Crystal & Space group & Theory & Remark & Energy relative to the Pm phase [meV atom⁻¹] \\
\hline
PtAu & R$\bar{3}$m & PET-OMAD-S (machine-learned potential) & - & -29.82 \\
CuAu-ordered Ga$_{0.5}$Al$_{0.5}$N & - & DFT (LDA) & - & 6.77 \\
CdZnS2 & P3m1 & DFT-PBE & doubtful: it includes the strain energy of another functional's geometry & 4.53 \\
ordered Si$_{0.5}$Sn$_{0.5}$ & F$\bar{4}$3m & DFT-r2SCAN & doubtful: it includes the strain energy of another functional's geometry & -22.20 \\
ordered CdSe$_{0.25}$Te$_{0.75}$ & R3m & bond-order (force field) & - & 2.70 \\
TaNbCN & R3m & DFT (LDA) & doubtful: it includes the strain energy of another functional's geometry & -25.88 \\
Zr$_{2}$N$_{2}$O & C2/m & DFT-PBEsol & - & -28.83 \\
ordered In$_{0.75}$Ga$_{0.25}$N & P6$_{3}$mc & DFT-PBEsol & - & -17.20 \\